First-principles data

compound  system  theory  remark  E_seg vs. substitutional solute in bulk NiSi₂ (E_seg < 0: segregation favored) [eV]
Ni-site Mn at the NiSi₂(111)–TiN(111) coincidence interface with Si and Ti terminations, respectively  substituting on the most open Ni site, one solute atom per 0.88 nm², matched at 7:12 surface cells, rotated by 10.9°, TiN strained by -2.8% and -2.8%  r2SCAN  not checked against measurements; an idealized interface, with no sites tried inside the TiN  0.61